| crystal | space group | case | functional | result |
|---|---|---|---|---|
| GaZn2CuS4 | I-42m | - | DFT-r2SCAN | lattice thermal conductivity along the most conductive direction at 300 K (BTE, r2SCAN) 16.61 W m⁻¹ K⁻¹ |
| Cu2Ga2Te3Se | C2 | - | DFT-r2SCAN | lattice thermal conductivity along the most conductive direction at 300 K (BTE, r2SCAN) 9.39 W m⁻¹ K⁻¹ |
| SrBi2Te4 | R-3m | - | r2SCAN+rVV10 | lattice thermal conductivity along the most conductive direction at 300 K (BTE, r2SCAN) 2.38 W m⁻¹ K⁻¹ |
| BaGa2GeS6 | P1 | - | DFT-r2SCAN | lattice thermal conductivity along the most conductive direction at 300 K (BTE, r2SCAN) 1.04 W m⁻¹ K⁻¹ |
| PdTeIBr | P-1 | - | r2SCAN+rVV10 | lattice thermal conductivity along the most conductive direction at 300 K (BTE, r2SCAN) 2.15 W m⁻¹ K⁻¹ |
| Ga6MoO12 | R-3 | - | DFT-r2SCAN | lattice thermal conductivity along the most conductive direction at 300 K (BTE, r2SCAN) 2.98 W m⁻¹ K⁻¹ |
| CuBiTe2 | P3m1 | temperature: 300 | r2SCAN+rVV10 | lattice thermal conductivity along the most conductive direction at 300 K (BTE, r2SCAN) 1.56 W m⁻¹ K⁻¹; mean κ_lat at 300 K with no phonon–isotope scattering (r2SCAN phonon BTE) 1.45 W m⁻¹ K⁻¹; four-phonon scattering rate of heat-carrying phonons normalized to their total rate at 300 K (Boltzmann equation, r2SCAN functional) 14.1 %; κ-weighted median phonon MFP (r2SCAN, BTE, 300 K) 38.9 nm; r2SCAN-BTE κl ∥ a at 300 K 1.56 W m⁻¹ K⁻¹; lattice contribution to the thermal conductivity along b at 300 K (Boltzmann transport, r2SCAN meta-GGA) 1.56 W m⁻¹ K⁻¹ |
| InMg2LiTe4 | I-42m | - | r2SCAN+rVV10 | lattice thermal conductivity along the most conductive direction at 300 K (BTE, r2SCAN) 6.63 W m⁻¹ K⁻¹ |